Within r2SCAN+U and HSE06, Co3FeS4 (No. 215) is found to have a static dielectric constant of 9.8.
Within r2SCAN+rVV10, MnSbSe2Br (No. 62) (T/K = 300) is found to have a median speed (heat carriers along the worst direction) of 1.3 km/s and a median lifetime (heat carriers along the worst direction) of 15 ps.
double perovskite Ca2FeSbO6 (T/K = 300) was studied in r2SCAN+U, where its frequency below which heat is carried in 100 nm grains (50%) equals 96 cm-1 and its frequency below which heat is carried in 100 nm grains (90%) equals 245 cm-1.
Within DFT (r2SCAN), the Pd(3d) photoemission peak of FePd2Se2 (No. 72) (reference: palladium, in space group 225) is found to have a binding energy from the Fermi level of 335.66 eV, a binding energy shift of 0.58 eV, an initial state part of the shift of 0.14 eV and a screening part of the shift of 0.43 eV.
Within HSE06 + SOC, holes in Cu2MgGeSe4 (I-42m) is found to have a Seebeck coefficient at 300 K (doping 1e+18 per cm³) of 508 μV/K, a Seebeck coefficient at 300 K (doping 1e+19 per cm³) of 314 μV/K, a Seebeck coefficient at 300 K (doping 1e+20 per cm³) of 144 μV/K and a Seebeck coefficient at 300 K (doping 1e+21 per cm³) of 59 μV/K.
thortveitite-type YPS was studied in DFT (r2SCAN), where its strongest Raman line equals 399 cm-1, its strongest Raman line percent of area equals 21, its strongest Raman line efficiency equals 21 ×10⁻⁹ per cm per sr, its total Raman efficiency equals 100 ×10⁻⁹ per cm per sr and its mean electronic permittivity equals 3.06.
CuSeO4·H2O (No. 2) was studied in r2SCAN and HSE06, where its highest polar longitudinal frequency equals 3546 cm-1.
TiNiIrZn (No. 119) was studied in PBEsol + SOC, where its superconducting temperature at other mu star (0.10) equals 0.00 K and its superconducting temperature at other mu star (0.16) equals 0.00 K.